Simulation summary

Task: estimate the r2SCAN+U, scaled to measurement result for Sr3As2O4F4 [P21/c].
Answer: Mn²⁺ luminescence energy from r2SCAN+U 2.25 eV

Task: estimate the r2SCAN+U, scaled to measurement result for Mg2CdS3 [C2/m].
Answer: Mn²⁺ luminescence energy from r2SCAN+U 1.82 eV

Task: estimate the r2SCAN+U, scaled to measurement result for Mg5Cd3Hf3SnO16 [P1].
Answer: Mn²⁺ luminescence energy from r2SCAN+U 2.52 eV

Task: estimate the r2SCAN+U, scaled to measurement result for orthorhombic ZnGeN2 [Pna21].
Answer: Mn²⁺ luminescence energy from r2SCAN+U 2.20 eV

Task: estimate the r2SCAN+U, scaled to measurement result for Mg11BeB18O39 [P3m1].
Answer: Mn²⁺ luminescence energy from r2SCAN+U 2.29 eV

Task: estimate the r2SCAN+U, scaled to measurement result for Li10Mg(PO4)4 [Pm].
Answer: Mn²⁺ luminescence energy from r2SCAN+U 2.42 eV

Task: estimate the r2SCAN+U, scaled to measurement result for CaPbZnGa2GeO8 [Pc].
Answer: Mn²⁺ luminescence energy from r2SCAN+U 2.21 eV

Q: What does r2SCAN+U, scaled to measurement give for defect chalcopyrite ZnGa2S4 [I-4]?
A: The Mn²⁺ luminescence energy from r2SCAN+U is 2.16 eV.

Q: What does r2SCAN+U, scaled to measurement give for Mg3HgB6O13 [Cmm2]?
A: The Mn²⁺ luminescence energy from r2SCAN+U is 2.38 eV.

Q: What does r2SCAN+U, scaled to measurement give for ordered Mg0.8Zn0.2O [C2/c]?
A: The Mn²⁺ luminescence energy from r2SCAN+U is 1.68 eV.

Q: What does r2SCAN+U, scaled to measurement give for Ca2YMg2Ge2O8(AsO4) [I41/acd]?
A: The Mn²⁺ luminescence energy from r2SCAN+U is 2.05 eV.

Q: What does r2SCAN+U, scaled to measurement give for olivine-type CaYGaO4 [Pnma] (ion: Mn2+)?
A: The Mn²⁺ luminescence energy from r2SCAN+U is 1.73 eV.